Calculated properties

r2SCAN+rVV10 gives SiMe3(NEt2) adsorbed on bare θ-TaN(0001), ending in Ta (coverage 1.12 per nm², reacted: split into SiC6H16N (on Ta), CH2 (on Ta) and H (on Ta), 1 Si-C and 1 C-H bonds opened) (remark: this method missed its lab check; the surface is metastable, as it has a lower form; other products may be lower) a reactive chemisorption energy, gas-phase reference (negative = exothermic) of -4.36 eV. r2SCAN+rVV10 gives Hf(NMe2)4 adsorbed on chlorinated rutile TiO2(110), with 2.6 terminal Cl and 2.6 bridging Cl per nm² (coverage 0.87 per nm², reacted: its Hf on 2 Cl and 1 O, rearranged, and in the adsorbate 1 Hf-N bond opened and 1 N-N bond formed) (remark: not checked against measurements; electrons probably enter the slab's conduction band, so it's sensitive to the cell and method; depends on the slab's thickness; other products may be lower) a reactive chemisorption energy, gas-phase reference (negative = exothermic) of -2.20 eV. r2SCAN+rVV10 gives trisilylamine adsorbed on bare Ta(110) (coverage 0.81 per nm², reacted: split into Si3NH3 (on Ta) and 6 × H (on Ta), 6 Si-H bonds opened) (remark: this method missed its lab check) a reactive chemisorption energy, gas-phase reference (negative = exothermic) of -10.17 eV. r2SCAN+rVV10 predicts that Al(NMe2)3 adsorbed on Si(100)-(2×1), with one H on each dimer atom (coverage 0.85 per nm², reacted: AlC6H19N3 (with H from the surface, on Si)) (remark: not checked against measurements; counts from the monomer, though the vapour can be largely dimers; other products may be lower) has a reactive chemisorption energy, gas-phase reference (negative = exothermic) of -1.45 eV. r2SCAN+rVV10 predicts that atomic N adsorbed on diamond(100)-(2×1), with one H on each dimer atom (coverage 0.99 per nm², reacted: NH (with H from the surface, on C)) (remark: not checked against measurements; other products may be lower) has a reactive chemisorption energy, gas-phase reference (negative = exothermic) of -3.02 eV. r2SCAN+rVV10 predicts that SF6 on the TiN(111) surface passivated by 1 ML of oxygen in the next nitrogen lattice sites, a third of it O-H groups and the rest bare O (coverage 1.08 per nm², reacted: split into SF4 (unbound) and 2 × F (on Ti), 2 S-F bonds opened) (remark: not checked against measurements; an idealized termination; other products may be lower) has a reactive chemisorption energy, gas-phase reference (negative = exothermic) of -3.95 eV. r2SCAN+rVV10 gives SiCl4 adsorbed on bare C54-TiSi2(001) (coverage 0.64 per nm², reacted: split into SiCl3 (on Si and Ti) and Cl (on Ti), 1 Si-Cl bond opened) (remark: not checked against measurements; the thin slab distorts; the surface is metastable, as it has a lower form; other products may be lower) a reactive chemisorption energy, gas-phase reference (negative = exothermic) of -2.83 eV. r2SCAN+rVV10 predicts that SiBr4 on Ru(0001) bearing a (2×2) quarter layer of O at hcp sites (coverage 0.99 per nm², reacted: split into SiBr2 (on O and Ru) and 2 × Br (on Ru), 2 Br-Si bonds opened) (remark: not checked against measurements; other products may be lower) has a reactive chemisorption energy, gas-phase reference (negative = exothermic) of -4.04 eV.